DFT results

According to DFT-HSE06, Y$_{4}$MgCr$_{3}$O$_{12}$ (P$\bar{1}$, #2) has a calculated energy gap of 1.67 eV.

At the GW (G₀W₀@r2SCAN) level, kyawthuite (BiSbO4) (C2/c) shows a calculated smallest valence-to-conduction band separation at the same k-point of 4.70 eV, a Z(VBM) of 0.76, a QP renormalization factor Z$_{CBM}$ of 0.82, a calculated E$_{g}$^SOC of 4.45 eV and a calculated smallest same-k valence-to-conduction gap with SOC of 4.48 eV.